Calculated properties

Q: What does GGA-PBE give for In2GeSiO7 (Cm) (+1.2% biaxial strain in the (010) plane) (remark: doubtful)?
A: The hole mass (harmonic mean over directions) is 2.696 m_e.

Q: What does rev-vdW-DF2 give for GeBi₄Te₇ (P3̄m1) (ε_[112̄0] = +1.2%, uniaxial)?
A: The hole mass (harmonic mean over directions) is 0.082 m_e, the energy relative to the unstrained cell is 0.707 meV/atom and the uniaxial stress, positive in tension is 0.592 GPa.

Q: What does GGA-PBEsol give for Ga₅P₂As₃ (Cm)?
A: The hole mass (harmonic mean over directions) is 0.128 m_e.

Q: What does LDA+U give for PbSrHfTiO6 (Pmm2)?
A: The hole mass (harmonic mean over directions) is 0.546 m_e.

Q: What does mBJ give for anatase (titanium(IV) oxide) (ε_biax = +1.6% in the (100) plane)?
A: The hole mass (harmonic mean over directions) is 2.048 m_e.
In experiments on unstrained TiO2 (anatase, I41/amd), the hole mass is 0.8 m_e.

Q: What does GGA-PBEsol give for hafnium zirconate (Pc) (ε_[010] = +2.4%, uniaxial)?
A: The hole mass (harmonic mean over directions) is 2.204 m_e, the energy relative to the unstrained cell is 5.851 meV/atom and the uniaxial stress, positive in tension is 7.112 GPa.

Q: What does vdW-DF2 give for YLuO₃ (R3̄c)?
A: The hole mass (harmonic mean over directions) is 0.840 m_e.

Task: estimate the GGA-PBEsol result for Sc₂InGaO₆ (R3) (remark: doubtful).
Answer: hole mass (harmonic mean over directions) 1.978 m_e